Calculated properties

formula & space group & case & theory & remark & computed bandgap energy [eV] & experiment \\
\hline
YI3 & - & sheet & HSE06 & - & 2.87 & - \\
PdIn & Pnma & - & LDA & - & 0.00 & PdIn (B2, Pm-3m): band gap = 0 eV (a metal, no gap) \\
Y3ScGeBiSe2 & Pm & on the lattice of Y3ScGeBiTe2 & HSE03 & - & 0.00 & - \\
Hf3S4Te2 & P-3m1 & - & r2SCAN+rVV10 & - & 0.00 & - \\
Au4ZnCdO8 & F-43m & - & r²SCAN & doubtful: the cells may be in different spin or electronic states, so their differences needn't come from the stated change & 0.00 & - \\
tantalum monoarsenide (TaAs) & I4_1md & under uniaxial strain of -2% in the [100] direction & HSE06 & - & 0.00 & - \\
Zr2HfTaC2N2 & C2/m & - & HSE12s & - & 0.00 & - \\
C20Br14N4 & P-1 & external pressure of 3 GPa & WC & - & 1.15 & - \\
Pb3SnS4 & Cmmm & - & PBE0 & - & 1.09 & - \\
ordered In0.625Ga0.375As & C2/m & - & HSE06 & - & 0.00 & - \\
C7H3F2N & P2_1/m & external pressure of 3 GPa & rVV10 & - & 2.99 & - \\
silver thioaluminate (AgAlS2) & P3m1 & under uniaxial strain of -1% in the [11-20] direction & B3PW91 & - & 3.10 & unstrained AgAlS2 (chalcopyrite, I-42d): band gap = 3.13 eV \\